| Formula | Space group | Case | Theory | Result |
|---|---|---|---|---|
| In1 Ir1 O4 | P2_1/c | - | r²SCAN | volume per atom 11.8 Å³/atom |
| Cd1 Hg1 Mg1 Te4 Zn1 | I-4 | - | SCAN+rVV10 | harmonic average of the effective mass of holes over crystal directions 0.197 m_e; excess enthalpy over a mechanical mixture of I-4 MgCd2HgTe4 and I-4 MgZn2HgTe4 1.978 meV per atom |
| (100)-oriented Co1 Ir1 Ti6 surface | I4/mmm | d_slab = 6.4 Å | PBEsol+DMFT | computed VBM–CBM gap 0.00 eV |
| Se5 Si1 Y5 | P-1 | neutral selenium self-interstitial (Se_i), 33-atom host supercell | HISS | average DOS within approximately ±0.4 eV of the Fermi level 0.202 states/eV per atom |
| Ti2WNi | Cmmm | - | BLYP | average DOS within approximately ±0.4 eV of the Fermi level 0.954 states/eV per atom |
| SrAl | P63/mmc | (10-10) surface, 3.9 Å film | GGA-PBEsol | work function φ 3.12 eV |
| Al2 Ge1 Ni9 | P4/mmm | neutral antisite aluminum on the nickel sublattice (Al_Ni) (site 2 of 4), 48-site supercell, all Δμ = 0 relative to the elemental phases | GGA-PBEsol | E_form -0.95 eV |
| B4 Co4 Fe3 Ni1 | Cmm2 | neutral antisite iron on the cobalt sublattice (Fe_Co) (next to 4 B, 3 Co, 5 Fe and 3 Ni), 36-atom host supercell | HSE | average DOS within approximately ±0.4 eV of the Fermi level 0.236 states/eV per atom; spin polarisation of the electronic states near the Fermi level -2.75 %; net magnetic moment of the simulation cell (spin only) 44.63 μ_B; largest on-site spin moment 3.001 μ_B |